Computed values

Bismuth at the zirconium position (BiZr) in ZrN (space group #194) (site fraction 1/18) was studied in PET-OMAD-S (machine-learned potential), where its energy of substitution equals 6.76 eV. Mg substituting for Zn in Ag3Zn2 (space group R-3m) (1 in 14) was studied in DFT (PBE), where its energy of substitution equals -0.34 eV. Se substituting for Cl in rock-salt CsCl (space group Fm-3m) (1 in 16) was studied in WC (remark: doubtful: it includes the strain energy of another functional's geometry), where its energy of substitution equals 3.49 eV. Chlorine at the selenium position (ClSe) (next to 3 Bi and 3 Sb) in SnBiSbSe$_4$ (space group #160) (site fraction 1/16) was studied in PET-OMat-S (machine-learned potential) (remark: doubtful: it includes the strain energy of another functional's geometry), where its energy of substitution equals -0.29 eV.